DFT results

formula  space group  functional  remark  formation energy per atom [eV/atom]
tetragonal Rb2AuBr4  P4/mmm  vdW-DF3-opt1  -  -1.33
monoclinic Cs4Rb4ZnHgBi4  C2/m  PBEsol  -  -0.38
monoclinic HfZn3AlGa2  C2/m  r2SCAN+SOC  -  -0.18
Ge2SSe  Pmn21  rev-vdW-DF2  -  -0.32
monoclinic In3Ga3STe5  Cm  PET-OMat-S+D3(BJ) (machine-learned potential)  -  -0.34
monoclinic Y2IrNi  P2_1/m  vdW-DF  doubtful: it includes the strain energy of another functional's geometry  -0.75
tetragonal Ba2SrIn  P4/mmm  r2SCAN+SOC  doubtful: it includes the strain energy of another functional's geometry  -0.30
tetragonal Rb2NiCl5  I4mm  WC  doubtful: it includes the strain energy of another functional's geometry  -1.31
tetragonal TaAu4  I4/mmm  PET-MAD-S 1.6 (machine-learned potential)  -  -0.07
tetragonal Ca2Sn2Se3S  I4/mmm  MS2  doubtful: it includes the strain energy of another functional's geometry  -1.30
Y6Cu6TeSe2  P-62m  PBEsol  -  -0.80
tetragonal ScZr3Cu4  P4/mmm  r2SCAN  -  -0.14